DFT results

- Al$_2$WTe$_4$ [#89]: r2SCAN+rVV10 magnetic moment per atom 0.00 μB per atom
- (0 2 1) Lu$_2$Ta$_3$ReRu$_8$OsSn$_5$ surface [#1]: DFT-r2SCAN E$_{surf}$ 2.26 J/m2
- Mg2Al4ZrSiN8 [Pm]: DFT-HSE06 computed E$_g$ 2.86 eV
- BeSiN2 [Pmc21]: the RPA on the bulk modulus (on r2SCAN's orbitals) bulk modulus in the random-phase approximation 241 GPa
- InSi2Sb [P3]: r2SCAN+rVV10 formation energy per atom -0.02 eV atom⁻¹
- LaIrCl [P4/nmm]: r2SCAN+rVV10 volumetric mass density 8.91 g/cm^3, energy above the lowest-energy combination of other phases 175 meV/atom, cohesive energy of the solid 5.92 eV atom⁻¹, DOS(E$_F$) 0.42 per eV per atom
- Na$_2$HfSiO$_5$ [#14], spin polarization neglected: DFT-r2SCAN volumetric mass density 4.95 g/cm^3, cohesive energy of the solid 6.03 eV atom⁻¹
- Cs$_5$ZrTiF$_{13}$ [#156]: QSGW computed E$_g$ 8.90 eV